Simulation summary

- TiN (space group Fm-3m), uniaxial tension along [100] superimposed on a constant hydrostatic pressure of 4 GPa, other stress components relaxed, stress and strain relative to the hydrostatic state: DFT-r2SCAN (remark: past the first instability in r2SCAN) interatomic distance of the most elongated Ti-N neighbor pair at 10% strain in tension 2.317 angstrom, interatomic distance of the most elongated Ti-N neighbor pair at 12.5% strain in tension 2.370 angstrom, interatomic distance of the most elongated Ti-N neighbor pair at 15% strain in tension 2.422 angstrom, interatomic distance of the most elongated Ti-N neighbor pair at 17.5% strain in tension 2.475 angstrom, interatomic distance of the most elongated Ti-N neighbor pair at 20% strain in tension 2.528 angstrom